1. otherwise hydrogen-terminated Si(110) surface, band of the antisymmetric Si-H stretch of SiH3 bonded to Si (one mode per cell) at the reacting site after the step Si2H6(g) → Si2H5* + H* (at two bonded surface atoms (bare Si and bare Si)), cell area 1.3 nm²: PBEsol (remark: the product may have lower forms) harmonic vibrational wavenumber ν̃ 2157 cm⁻¹
2. rutile GeO2 [P4_2/mnm], substitutional Ni on the Ge site (NiGe), most stable geometry for each charge state: r²SCAN (remark: the supercell may bias an open shell's anisotropy; not checked against measurements) lowest of the three principal elastic dipole components, charge -1, Fermi level pinned to the VBM (positive = lattice dilation) 0.1 eV, intermediate principal value of the elastic dipole tensor (positive = expansive) for charge state -1, Fermi level at the VBM 0.2 eV, elastic dipole tensor, max. principal value (q = -1, EF at VBM, > 0 for expansion) 8.7 eV
3. Cu2O(100) with 5.6 bridging OH per 100 Å² (model for the native oxide on copper), reaction HfCl4 → HfCl3* + Cl* at a full inhibitor layer of (dimethylamino)trimethylsilane (bound by SiMe3(NMe2) + H* → SiC3H9* + C2H7N; 2.8 per nm²), less one molecule per cell,, 1.43 nm² periodic slab, gas held at 10 Pa: transition-state theory on r2SCAN+rVV10 (remark: not checked against measurements; from a constrained structure, not a true saddle; with estimated vibrations) activation energy of the reaction from the adsorbed state, from the local Arrhenius slope at 250 °C 0.42 eV, log10 of the prefactor of the reaction from the adsorbed state in s⁻¹ at 250 °C 14.1, common logarithm of the forward reaction rate coefficient (per second, from the adsorbed state) at 250 °C 10.0, log10 of the reverse rate constant in s⁻¹ at 250 °C 7.3, log10 of the forward rate per site in s⁻¹ at 250 °C, ignoring the reverse reaction 4.1
4. gas-phase dissociative ionization e⁻ + Ta(NtBu)(NMe2)3 → Ta(NtBu)(NMe2)2⁺ + NMe2 + 2 e⁻: PBE0-D3(BJ)//ωB97X-D3(BJ) (remark: not checked against measurements) thermochemical onset at 0 K 9.70 eV
5. heavily tellurium-doped 4H-SiC (P6_3mc) with 1.56% silicon-site substitution (7.6×10²⁰ cm⁻³), neutral dopant in a periodic supercell, hexagonal site with 4 C neighbors, undoped r2SCAN lattice parameters, 3m site symmetry, without SOC: TASK on r2SCAN geometries (remark: not checked against measurements; another form is close in energy, and other methods may prefer it) valence-band shift ΔEv relative to the undoped crystal, aligned at the host cores -0.028 eV, Bloch character retained by the valence band edge 99 %, fraction of the valence band edge state on tellurium 0.5 %, energy shift of the bottom of the conduction band on doping, with the cores of the host atoms lined up -0.012 eV, retained spectral weight at the conduction band minimum (CBM) 85 %, Te character of the CBM 3.4 %
6. AlCl on Ir(111): RPBE//rev-vdW-DF2 (remark: the same calculation in rev-vdW-DF2 missed its lab check on binding energies) adsorption free energy in the harmonic approximation at 200 °C and 10 Pa -1.92 eV, adsorption free energy in the harmonic approximation at 300 °C and 10 Pa -1.69 eV, adsorption free energy in the harmonic approximation at 400 °C and 10 Pa -1.45 eV
7. Cl⁺ fragment ion production via e⁻ + ZrFCl3 → ZrFCl2 + Cl⁺ + 2e⁻ in the gas phase: CCSD(T)//ωB97X-D3(BJ) (remark: not checked against measurements) thermochemical onset at 0 K 17.84 eV
8. WO3 [P2_1/c], F interstitial defect (F_i): r²SCAN (remark: the guest may have taken a host atom's site) r_min(F–W), charge state q = +3 2.06 Å